Simulation summary

Q: What does HSE06 give for a (010)-oriented Mg2Cd3Se2Te3 surface (space group Imm2) (4.5 Å film)?
A: The surface energy is 0.26 J/m2.

Task: estimate the PET-OMat-S (machine-learned potential) result for a (100)-oriented ThPt2 surface (space group I4/mmm) (6.2 Å film).
Answer: surface energy 1.44 J/m2

Task: estimate the PBEsol result for a (100)-oriented BeZnGe2As4 surface (space group I-42m) (5.5 Å film).
Answer: surface energy 0.89 J/m2

Task: estimate the HISS result for a (001)-oriented HfSeTe surface (space group F-43m) (10.9 Å film) (remark: doubtful: it includes the strain energy of another functional's geometry).
Answer: surface energy 0.43 J/m2

Task: estimate the r2SCAN+D3(BJ) result for a (11-20)-oriented V2AlN surface (space group P6_3/mmc) (7.1 Å film).
Answer: surface energy 2.94 J/m2

Task: estimate the HSE06 result for a (11-20)-oriented Hf3TiBi2P2 surface (space group P3m1) (9.4 Å film) (remark: doubtful: it includes the strain energy of another functional's geometry).
Answer: surface energy 1.51 J/m2

Q: What does SG4 give for the (110) surface of HgTl (space group Pm-3m) (8.0 Å film)?
A: The surface energy is 0.32 J/m2.

Task: estimate the LDA result for the (010) surface of NbRu2NiAl2 (space group Amm2) (6.3 Å film) (remark: doubtful: it includes the strain energy of another functional's geometry).
Answer: surface energy 2.41 J/m2

Q: What does r2SCAN give for the (100) surface of TiMnO4 (space group I-4m2) (7.4 Å film)?
A: The surface energy is 0.87 J/m2.

Task: estimate the PET-OMAD-S (machine-learned potential) result for the (100) surface of Ti5In2Sb (space group I4/mmm) (8.3 Å film).
Answer: surface energy 1.39 J/m2

Q: What does r2SCAN give for a (010)-oriented CaMg2Cu2 surface (space group Cmc2_1) (9.0 Å film)?
A: The surface energy is 0.64 J/m2.

Q: What does PET-OMat-S (machine-learned potential) give for a (110)-oriented B2 ScAg surface (space group Pm-3m) (7.2 Å film)?
A: The surface energy is 1.03 J/m2.

Task: estimate the r2SCAN result for a (110)-oriented Sc2InAlN4 surface (space group P4/mmm) (6.7 Å film).
Answer: surface energy 1.04 J/m2

Q: What does vdW-DF-cx give for a (10-10)-oriented Y2Zn6Ge3 surface (space group P-62m) (12.9 Å film) (remark: doubtful: it includes the strain energy of another functional's geometry)?
A: The surface energy is 1.40 J/m2.

Task: estimate the PBEsol result for a (110)-oriented cubic ZnO2 surface (3.4 Å film).
Answer: surface energy 1.19 J/m2

Task: estimate the r2SCAN+D3(BJ)-ATM result for the (110) surface of Ta3Nb5 (space group P4/mmm) (4.6 Å film) (remark: doubtful: it includes the strain energy of another functional's geometry).
Answer: surface energy 2.57 J/m2

Q: What does BEEF-vdW give for a (100)-oriented PdCuGa surface (space group I4mm) (6.2 Å film) (remark: doubtful: it includes the strain energy of another functional's geometry)?
A: The surface energy is 1.19 J/m2.

Q: What does r2SCAN give for a (001)-oriented PbClBr surface (space group Pnma) (13.7 Å film) (remark: doubtful: the cell, or its vacuum, may be too small for this result)?
A: The surface energy is 0.19 J/m2.

Task: estimate the PET-MAD-S 1.6 (machine-learned potential) result for a (110)-oriented W2PtPd3 surface (space group Pmm2) (6.8 Å film).
Answer: surface energy 2.19 J/m2

Q: What does SevenNet-l3i5 (machine-learned potential) give for a (001)-oriented perovskite TmMnO3 surface (5.2 Å film)?
A: The surface energy is 1.01 J/m2.

Q: What does r2SCAN give for a (110)-oriented Ir3ZnGa2 surface (space group P4/mmm) (4.3 Å film)?
A: The surface energy is 1.99 J/m2.

Task: estimate the HSE06 result for the (001) surface of Ag2Al (space group C2/c) (11.5 Å film) (remark: doubtful: it includes the strain energy of another functional's geometry).
Answer: surface energy 0.81 J/m2

Q: What does HSE06 give for the (110) surface of Ag4Sn (space group I4/m) (9.2 Å film) (remark: doubtful: it includes the strain energy of another functional's geometry)?
A: The surface energy is 0.86 J/m2.

Q: What does PBEsol give for a (100)-oriented tetragonal Ba2YTaO6 surface (8.9 Å film)?
A: The surface energy is 1.15 J/m2.